Simulation summary

rev-vdW-DF2 gives a freestanding sheet of CrBiS2Br2 in Pmm2 (2 layers) an avg. NN distance rNN of 2.592 Å, a z_max − z_min of the atomic positions of 14.65 Å and a mean layer spacing of 8.355 Å.